Computed values

An O atom (bonded to 1 Ga and 2 Zn; 3.60 Å from the defect) at an O vacancy holding one H (charge +1; as H on metal; the missing O was bonded to 3 In and 1 Zn; nearest metals In at 2.1 Å, In at 2.1 Å, In at 2.5 Å, Zn at 2.7 Å and Ga at 3.1 Å) in amorphous InGaZnO4 (cooled at 3 K/ps) was studied in HSE06 on r2SCAN geometries (remark: such values missed their lab check; a learned potential made the glass), where its ¹⁷O QCC (C_Q) equals 5.25 MHz.